First-principles data

- tungsten aluminum boride (WAlB) in Cmcm, No. 63: PET-MAD-S 1.6 (machine-learned potential) mean atomic volume 11 Å^3/atom